First-principles data

DFT (PBEsol) gives cubic BAs an incompressibility of 140 GPa. In experiments on it, the bulk modulus is 142 GPa (cubic, single crystal).
r2SCAN+rVV10 gives NaLiGeF6 (P312) an incompressibility of 44 GPa.
DFT (r2SCAN) gives Ba2EuCu3O7 (Pmmm) an incompressibility of 124 GPa.
r2SCAN+D4 predicts that GeSiTe3 (P21/c) has an incompressibility of 14 GPa.
DFT (r2SCAN) predicts that spinel Ni3S4 has an incompressibility of 102 GPa.
DFT (r2SCAN) predicts that Ga2 In1 Ni3 (P6/mmm) has an incompressibility of 137 GPa.
DFT (r2SCAN) gives Cu2 Mg1 Se3 Si1 Te1 (Cm) an incompressibility of 62 GPa.
r2SCAN+rVV10 gives TmCoO3 (Pnma) an incompressibility of 239 GPa.